Computed values

r²SCAN gives Co₅AuS₈ [F4̄3m] a states at Fermi level with spin-orbit coupling of 0.30 per eV per atom.
r²SCAN gives Ba₈Hf₃Sb₄O₂₄ [I4/mmm] an electron density of states mass of 0.74 m_e, an effective density of conduction states at 300 K of 1.6e+19 per cm³, a distance to the next conduction band of 0.26 eV, a hole mass of 3.0 m_e, a hole density of states mass of 4.5 m_e and an effective density of valence states at 300 K of 2.4e+20 per cm³.
r2SCAN+U+rVV10 gives CsNiSbCl₆ [P312] a site moments (Ni) of 1.69 μB and a site moments (Cl) of 0.04 μB.
r²SCAN gives ZnAl₃ [Cmmm] a volume of 15.6 Å³/atom.
r²SCAN gives Ho4Co3Ga16 [P4/mmm] an absorption of a small sphere in water (400 to 700 nm) of 9.4 μm²/μm³ and an absorption of a small sphere in water (700 to 1350 nm) of 3.3 μm²/μm³.
r2SCAN+rVV10 gives Rb₃Tl₃PbCl₈ [R3̄m] a band centre from the valence band top (filled shells, Pb 6s) of -5.66 eV, an electrons per atom (filled shells, Pb 6p) of 1.3, an electrons per atom (filled shells, Cl 3p) of 5.6 and a band centre from the valence band top (filled shells, Cl 3p) of -1.44 eV.
r2SCAN+rVV10 shifted to the HSE06 gap predicts that C₁₈H₁₂Dy₂O₁₄ [P1̄] has a refractive index at long wavelengths of 1.73, an electronic permittivity of 2.99, a refractive index at 589 nm of 1.77, a birefringence at long wavelengths of 0.199, a birefringence at 589 nm of 0.232 and a Abbe number of 25.
r²SCAN predicts that CaZnIn₃ [I4mm] has an electrons per atom (filled shells, Zn 3d) of 10, a band centre from the Fermi level (filled shells, Zn 3d) of -7.84 eV, an electrons per atom (filled shells, In 5s) of 1.2, a band centre from the Fermi level (filled shells, In 5s) of -5.78 eV, an electrons per atom (filled shells, In 5p) of 2.5 and a band centre from the Fermi level (filled shells, In 5p) of -3.11 eV.
r²SCAN gives RhZnGe [I4/mmm] a volume of 14.9 Å³/atom.
r²SCAN predicts that Ca₃Au₂As [P3̄m1] has a resistivity times mean free path along worst axis of 23.3 ×10⁻¹⁶ Ω m².
r²SCAN predicts that Pt₈Ga₂Ge [C2/m] has an energy of formation of -0.39 eV/atom.
r²SCAN predicts that the 193Ir Mössbauer spectrum of AlSnIrO₆ [P3̄1c] has an isomer shift against Ir metal (Ir) of -0.23 mm/s.
r²SCAN gives La₃Pd₄Si₄ [Immm] an absorption of a small sphere in water (400 to 700 nm) of 21 μm²/μm³ and an absorption of a small sphere in water (700 to 1350 nm) of 8.0 μm²/μm³.
r²SCAN gives L12 LaTl₃ [Pm3̄m] an electrons per atom (filled shells, Tl 6p) of 1.7 and a band centre from the Fermi level (filled shells, Tl 6p) of -2.27 eV.
r2SCAN+rVV10 shifted to the HSE06 gap gives Na3LaY2Se6 [C2/m] a refractive index at long wavelengths of 2.35, an electronic permittivity of 5.51, a refractive index at 589 nm of 2.50, a birefringence at long wavelengths of 0.121, a birefringence at 589 nm of 0.159 and a Abbe number of 11.
r²SCAN gives Sc₂Pd₂Ga₃ [C2/m] (remark: metallic, and in good metals electrons carry most of the heat) a bulk over shear modulus of 2.46, a longitudinal sound speed of 5.05 km/s, a transverse sound speed of 2.59 km/s, a mean sound speed of 2.90 km/s, a Debye temperature of 335 K and a minimum lattice thermal conductivity of 0.86 W/(m K).
r2SCAN shifted to the HSE06 gap + spin-orbit coupling gives Pb₂CdO₂ICl [Cm] a refractive index at long wavelengths of 2.30, an electronic permittivity of 5.30, a refractive index at 589 nm of 2.44, a birefringence at long wavelengths of 0.123, a birefringence at 589 nm of 0.169 and a Abbe number of 12.
r²SCAN predicts that In₂AlF₉ [P321] has an elastic constant (C11) of 102 GPa, an elastic constant (C12) of 10.0 GPa, an elastic constant (C13) of 67.2 GPa, an elastic constant (C33) of 130 GPa, an elastic constant (C44) of 80.9 GPa and an elastic constant (C14) of -40.7 GPa.
r²SCAN gives La₅IrGe₂N [Cmc2₁] a nearest neighbours (La–N) of 2.39 Å, a nearest neighbours (Ir–Ge) of 2.71 Å, a nearest neighbours (La–Ir) of 2.92 Å and a nearest neighbours (La–Ge) of 3.07 Å.
r²SCAN predicts that B₄C (tetraboron carbide) [Cm] has a distance to the next valence band of 1.15 eV.
r²SCAN predicts that YPt₂Ga [P6₃/mmc] has an elastic constant (C11) of 211 GPa, an elastic constant (C12) of 139 GPa, an elastic constant (C13) of 95.0 GPa, an elastic constant (C33) of 197 GPa and an elastic constant (C44) of 54.1 GPa.
HSE06 gives Nd₄Zr₃O₁₂ [P1̄] (remark: 4f levels left out) a theoretical band gap of 5.65 eV.
r²SCAN predicts that SrTaIr [P4/nmm] has an elastic constant (C11) of 166 GPa, an elastic constant (C12) of 68.1 GPa, an elastic constant (C13) of 39.9 GPa, an elastic constant (C33) of 45.8 GPa, an elastic constant (C44) of 28.9 GPa and an elastic constant (C66) of 46.0 GPa.
r2SCAN+U gives NpTaO₅ [C2/c] a net moment of 0.00 μB/atom.
r²SCAN gives Ta3RuRh2 [P4/mmm] an electrons per atom (filled shells, Ta 5d) of 3.8, a band centre from the Fermi level (filled shells, Ta 5d) of -2.86 eV, an electrons per atom (filled shells, Ru 4d) of 7.3, a band centre from the Fermi level (filled shells, Ru 4d) of -3.03 eV, an electrons per atom (filled shells, Rh 4d) of 8.2 and a band centre from the Fermi level (filled shells, Rh 4d) of -3.27 eV.
r²SCAN gives Zn₃Ga₁₂Al [P1̄] a field gradient Vzz (Al) of -2.24 ×10²¹ V/m², a field gradient's asymmetry (Al) of 0.02, a quadrupole coupling size (Al) of 7.93 MHz and a highest NQR line (Al) of 2.38 MHz.
r2SCAN + spin-orbit coupling predicts that C₁₄H₁₃N₃O₂ [P1̄] has a valence spin splitting of 0.00 meV, a valence spin splitting coefficient α of 0.00 eV Å, a conduction spin splitting of 0.00 meV and a conduction spin splitting coefficient α of 0.00 eV Å.
r²SCAN predicts that Sr₃Ac₂N₄ [C2/m] has a volume of 22.3 Å³/atom.
r2SCAN+rVV10 gives C₂H₆N₄S₂ (dithiobiurea) [C2/c] a mean electron mass of 3.90 m_e.
r2SCAN+U gives AgMnPdO4 [Imma] a net moment of 0.00 μB/atom.
r2SCAN+U predicts that Co₂V₃W(PO₄)₆ [P1] has an electron density of states mass of 13 m_e, an effective density of conduction states at 300 K of 1.2e+21 per cm³, a distance to the next conduction band of its spin of 0.01 eV, a distance to the conduction bottom of the other spin of 0.21 eV, a hole mass of 20 m_e and a hole density of states mass of 8.4 m_e.
r²SCAN predicts that Sc4CoGa [C2/c] has a resistivity times mean free path along worst axis of 33.2 ×10⁻¹⁶ Ω m² and a spin polarisation of current of -8 %.